At the rev-vdW-DF2 level, Ti-for-S substitution in a freestanding 1T-phase HfS2 monolayer (remark: depends on the cell's size; the same atoms are lower as another defect; a lower bound, as the guest's own compounds aren't counted; not checked against measurements) shows an uncharged-defect formation energy (Hf-rich, μ_Ti from bulk hcp Ti) of 2.15 eV and an uncharged-defect formation energy (S-rich, μ_Ti from bulk hcp Ti) of 4.51 eV. According to rev-vdW-DF2, the band of the bend of SiH bonded to three C (mixed with the Si-C stretch of C bonded to four Si; the highest in wavenumber of 3 such; one mode per cell) at the reacting site after the step SiH4(g) → SiH3* + H* (at two bonded surface atoms (bare Si and bare C)) on 4H-SiC(11-20) surface with all other sites capped by H (A_cell = 1.1 nm²) (remark: not checked against measurements; the product may have lower forms) has an integrated IR absorption intensity per cell, polarised along the surface normal of 62 km/mol.